First-principles data

When the half-cell reaction [AsO2(HPO4)(OH)]²⁻(aq) + 2 H⁺(aq) + 2 e⁻ ⇌ [As(PO4)(OH)2]²⁻(aq) + H2O in water (ligand, in any protonation state: phosphate) is calculated with r²SCAN-D4/SMD//B3LYP-D4 with no outer waters (remark: the same calculation in ωB97M-V/SMD missed its lab check; the method's mean absolute error on like measurements is 0.26 V), the standard reduction potential vs. SHE is 0.39 V.

We ran ωB97M-V/C-PCM//B3LYP-D4 with no outer waters on the aqueous half-reaction [TiF5(OH)]²⁻ + H⁺ + e⁻ ⇌ [TiF5(H2O)]²⁻ (remark: the same calculation in ωB97M-V/SMD missed its lab check) and found that its standard reduction potential vs. SHE is -0.48 V.

We ran PBE0-D3(BJ)/SMD//B3LYP-D4 with no outer waters on the aqueous half-reaction [SbF4(OH)2]⁻ + 2 H⁺ + 2 e⁻ ⇌ [SbF4(H2O)]⁻ + H2O (remark: the same calculation in ωB97M-V/SMD missed its lab check; the method's mean absolute error on like measurements is 0.38 V) and found that its standard reduction potential vs. SHE is 0.51 V.

When the aqueous redox couple [Cu(C6H8N3O2)(H2O)4]⁺/[Cu(C6H8N3O2)(H2O)], written as [Cu(C6H8N3O2)(H2O)4]⁺ + e⁻ ⇌ [Cu(C6H8N3O2)(H2O)] + 3 H2O (ligand, in any protonation state: L-histidinate) is calculated with r²SCAN-D4/SMD//B3LYP-D4 with no outer waters and a literature proton hydration energy (remark: the same calculation in ωB97M-V/SMD missed its lab check; the method's mean absolute error on like measurements is 0.26 V), the standard reduction potential vs. SHE is -0.12 V.

We ran r²SCAN-D4/SMD//B3LYP-D4 with no outer waters on the aqueous reduction reaction [TiCl(OH)4]⁻ + H2O + H⁺ + e⁻ ⟶ [TiCl(OH)3(H2O)2]⁻ (remark: the same calculation in ωB97M-V/SMD missed its lab check; the method's mean absolute error on like measurements is 0.26 V) and found that its standard reduction potential vs. SHE is -1.16 V.

We ran ωB97M-V/SMD//B3LYP-D4 with no outer waters on the reduction [Sn(C6H5O7)(OH)3]²⁻ + 2 H⁺ + 2 e⁻ = [Sn(C6H4O7)(H2O)]²⁻ + 2 H2O in aqueous solution (ligand, in any protonation state: citrate) (remark: this method missed its lab check; the method's mean absolute error on like measurements is 0.49 V) and found that its standard reduction potential vs. SHE is 0.14 V.

When the aqueous half-reaction [Cu(C4H2O4)(H2O)3] + e⁻ ⇌ [Cu(C4H2O4)(H2O)3]⁻ (ligand, in any protonation state: maleate) is calculated with r²SCAN-D4/SMD//B3LYP-D4 with 12 explicit outer waters (remark: the method's mean absolute error on like measurements is 0.30 V), the standard reduction potential vs. SHE is -0.12 V.

When the aqueous half-reaction [TiF4(H2O)2] + e⁻ ⇌ [TiF4(H2O)2]⁻ is calculated with ωB97M-V/SMD//B3LYP-D4 with no outer waters and a literature proton hydration energy (remark: this method missed its lab check; the method's mean absolute error on like measurements is 0.49 V), the standard reduction potential vs. SHE is -0.33 V.

We ran LC-ωPBE-D3(BJ)/SMD//B3LYP-D4 with no outer waters and a literature proton hydration energy on the single-electron reduction [VOF3(HF)(H2O)] → [VF4(OH)(H2O)]⁻ in aqueous solution (remark: the same calculation in ωB97M-V/SMD missed its lab check; the method's mean absolute error on like measurements is 0.44 V) and found that its standard reduction potential vs. SHE is 1.21 V.

When the aqueous half-reaction [TeO2(OH)4]²⁻ + 2 H⁺ + 2 e⁻ ⇌ [TeO3]²⁻ + 3 H2O is calculated with PBE0-D3(BJ)/SMD//B3LYP-D4 with 12 explicit outer waters (remark: the method's mean absolute error on like measurements is 0.19 V), the standard reduction potential vs. SHE is 1.04 V.

We ran LC-ωPBE-D3(BJ)/SMD//B3LYP-D4 with no outer waters on the [WO2F4]²⁻, H⁺/[WOF4(OH)]²⁻ couple in aqueous solution (remark: the same calculation in ωB97M-V/SMD missed its lab check; the method's mean absolute error on like measurements is 0.44 V) and found that its standard reduction potential vs. SHE is -0.34 V.

We ran DLPNO-CCSD(T)/CBS//B3LYP-D4 plus ωB97M-V/SMD solvation with no outer waters on the aqueous [TeOF(OH)4]⁻/[TeOF(OH)2]⁻ redox couple (reduction consumes 2 H⁺ and 2 e⁻ and releases 2 H2O) (remark: the same calculation in ωB97M-V/SMD missed its lab check; the method's mean absolute error on like measurements is 0.29 V) and found that its standard reduction potential vs. SHE is 1.04 V.

When the aqueous half-reaction [VOF(OH)2] + 2 H2O + H⁺ + e⁻ ⇌ [VOF(OH)(H2O)3] is calculated with ωB97M-V/SMD//B3LYP-D4 with no outer waters (remark: this method missed its lab check; the method's mean absolute error on like measurements is 0.49 V), the standard reduction potential vs. SHE is 0.66 V.

We ran ωB97M-V/SMD//B3LYP-D4 with no outer waters and a literature proton hydration energy on the aqueous redox couple [Cu(C5HF6O2)(H2O)4]⁺/[Cu(C5HF6O2)(H2O)2], written as [Cu(C5HF6O2)(H2O)4]⁺ + e⁻ ⇌ [Cu(C5HF6O2)(H2O)2] + 2 H2O (ligand, in any protonation state: hexafluoroacetylacetonate) (remark: this method missed its lab check; the method's mean absolute error on like measurements is 0.49 V) and found that its standard reduction potential vs. SHE is 0.47 V.

We ran r²SCAN-D4/SMD//B3LYP-D4 with no outer waters on aqueous [WOCl(OH)2(H2O)2] + H⁺ + e⁻ ⇌ [WCl(OH)3(H2O)2] (remark: the same calculation in ωB97M-V/SMD missed its lab check; the method's mean absolute error on like measurements is 0.26 V) and found that its standard reduction potential vs. SHE is -0.86 V.

When aqueous [WF4(OH)(H2O)] + H⁺ + e⁻ ⇌ [WF4(H2O)2] is calculated with ωB97M-V/SMD//B3LYP-D4 with no outer waters (remark: this method missed its lab check; the method's mean absolute error on like measurements is 0.49 V), the standard reduction potential vs. SHE is -0.24 V.